Calculated properties

transition-state theory on HSE06-D3(BJ)//r²SCAN+rVV10 predicts that the etch step (*O)SnF3 + HF(g) → *OH + SnF4(g) (HF breaking the last Sn-O back bond; once the site has reacted with 2 HF; Sn in place of the reacting Si atom; the site also has a dative bond to *OH) on α-cristobalite SiO$_{2}$(101) surface with 4.9 single silanols/nm² (cell area 1.63 nm²) (remark: r2SCAN+rVV10 missed its lab check on barriers; the products lie above the transition state; this method's largest rise lies between other states) has a base-10 logarithm of the reaction rate in s⁻¹ per unoccupied site, starting from the gaseous reactant at 1 Torr and 25 °C of -3.4, a base-10 logarithm of the reaction rate in s⁻¹ per unoccupied site, starting from the gaseous reactant at 1 Torr and 250 °C of -1.0, a base-10 logarithm of the reaction rate in s⁻¹ per unoccupied site, starting from the gaseous reactant at 1 Torr and 600 °C of 0.4, a log base 10 of the per-second reaction rate constant of the adsorbed species at 25 °C of -3.3, a log base 10 of the per-second reaction rate constant of the adsorbed species at 250 °C of 3.5 and a log base 10 of the per-second reaction rate constant of the adsorbed species at 600 °C of 7.1.